First-principles data

Ti3Pd2Pt3 in Immm | r²SCAN | calculated band-gap energy (incl. SOC) 0.00 eV
VMn2Ir in Fm-3m | r²SCAN | calculated band-gap energy (incl. SOC) 0.00 eV
W5Mo6Cr in Immm | r²SCAN | calculated band-gap energy (incl. SOC) 0.00 eV
HfZrTiPd4As4 in Pm | r²SCAN | calculated band-gap energy (incl. SOC) 0.00 eV
ZrPdPtZn in I-4m2 | r²SCAN | calculated band-gap energy (incl. SOC) 0.00 eV
Hf4Fe3Zn in P4/mmm | r²SCAN | calculated band-gap energy (incl. SOC) 0.00 eV
RbPb(CO3)2 in C2/c | HSE06 | calculated band-gap energy (incl. SOC) 0.00 eV
FeIrS4 in P21/c | r²SCAN | calculated band-gap energy (incl. SOC) 0.00 eV
Am2Nb2O7 in Cmc21 | r²SCAN | calculated band-gap energy (incl. SOC) 0.00 eV
Zr2IrGa2 in P4/mbm | r²SCAN | calculated band-gap energy (incl. SOC) 0.00 eV
AgMn2Te4 in Fd-3m | r²SCAN+rVV10 | calculated band-gap energy (incl. SOC) 0.00 eV
La4PdPt2 in C2/m | r²SCAN | calculated band-gap energy (incl. SOC) 0.00 eV
YbPt2B in P6222 | r²SCAN | calculated band-gap energy (incl. SOC) 0.00 eV
Ta4NiSi in P4/mcc | r²SCAN | calculated band-gap energy (incl. SOC) 0.00 eV
V3NiAu in I4mm | r²SCAN | calculated band-gap energy (incl. SOC) 0.00 eV
HfZrTiNi2Pd2As4 in Pm | HSE06 | calculated band-gap energy (incl. SOC) 0.00 eV